Calculated properties

gallium zinc oxide (amorphous, 1 Ga per 1 Zn), Zn atom (bonded to 4 O; 3.81 Å from the defect) at an O vacancy holding one H (charge -1; as H on metal; the missing O was bonded to 1 Ga and 2 Zn; nearest metals Zn at 1.5 Å, Zn at 2.1 Å, Ga at 2.7 Å, Ga at 2.9 Å and Ga at 3.4 Å) by LAK on r²SCAN geometries (remark: such values missed their lab check; a learned potential made the glass; metals trap two of the electrons) -> C_Q (e²qQ/h) of ⁶⁷Zn 34.6 MHz
bare Ti(0001), C atom (in C3H7Si; bonded to 2 H and Si, and to 3 Ti of the surface; one of 2 alike) of reacted SiMe3Cl (split into C3H7Si (on Ti), 2 × H (on Ti) and Cl (on Ti)), coverage 0.84 per nm² by r²SCAN+rVV10 (remark: other products may be lower) -> shortest C–H bond length 1.10 angstrom, longest C–H bond length 1.15 angstrom, bonded C–Si distance 1.94 angstrom, distance from C to the nearest surface Ti atom 2.24 angstrom, d_max(C–Ti) to the surface 2.41 angstrom, vertical distance above the highest heavy atom of the adsorbate-free surface 1.7 angstrom
ordered Hf0.5Zr0.5O2 in Pc, N-N pair (NO–NO), polar orthorhombic phase, Hf and Zr in alternate (001) planes, charge +3, spin 1/2, on the O site with 2 Hf and 1 Zr at a mean 2.11 Å and the O site with 2 Hf and 2 Zr at a mean 2.19 Å, about C1 symmetry, nucleus: Hf with 6 O at 1.96 to 2.35 Å and 2 N at 2.21 to 2.70 Å, 2.7 Å from the atom with the most spin by r²SCAN on HSE06 geometries (remark: the isotropic part lacks core polarization) -> Hf-177 isotropic HFCC 66.5 MHz, dipolar ¹⁷⁷Hf hyperfine coupling constant T (A∥ = a_iso + 2T) 6.34 MHz
a-InGaZnO (In:Ga:Zn = 2:1:3), O atom (bonded to 2 In and 2 Zn at 1.88 to 2.22 Å), quenched sample no. 3, free of defects by DFT (r2SCAN) (remark: such values missed their lab check; a learned potential made the glass) -> electric quadrupole coupling constant C_Q of the O-17 nucleus 3.25 MHz, electric-field-gradient (EFG) asymmetry η 0.41